Simulation summary

DFT (LDA) predicts that a (11-20) slab of BaGeAs (P-6m2, hexagonal) (9.2 Å film) has a work function of 3.37 eV.
mBEEF gives a Hf-for-Ru substitution in RuAl<sub>2</sub> (I4/mmm, tetragonal) (1 in 9) (remark: doubtful: the moment doesn't fit the electron count, so bands are partly filled on this k-mesh) a net spin moment of the cell of 2.362 μB and a largest spin moment on one atom of 0.764 μB.
HISS gives the (110) surface of BaCaCdAs2 (Cmc21) (8.6 Å film) an ionization energy of 3.48 eV.
DFT (r2SCAN) gives a (1 0 0) slab of Au<sub>2</sub>ZnAl<sub>2</sub> (Pmmn, orthorhombic) (10.7 Å film) a density of states within about 0.2 eV of the Fermi level of 0.285 states/eV per atom.
AM05 gives Nb<sub>2</sub>V<sub>5</sub>Mo<sub>5</sub> (C2/m, monoclinic) a density of states within about 0.4 eV of the Fermi level of 0.933 states/eV per atom.
OFR2 gives an In-for-Pd substitution (site 1 of 5) in MgPd<sub>14</sub>Sb (P4/mmm, tetragonal) (1 in 28) a density of states within about 0.4 eV of the Fermi level of 1.042 states/eV per atom.
DFT (LDA) predicts that Be<sub>4</sub>HfZr (C2/m, monoclinic) has a computed band gap of 0.00 eV.
DFT (PBEsol) predicts that Si substituting for Al (site 2 of 3) in Al2S3 (R-3) (1 in 16) (remark: doubtful: the moment doesn't fit the electron count, so bands are partly filled on this k-mesh) has a computed widest gap near the Fermi level of 1.515 eV and a computed gap between filled and empty levels of 0.000 eV. When undoped Al2S3 (α, P61) is measured, the band gap is 4.1 eV (300 K).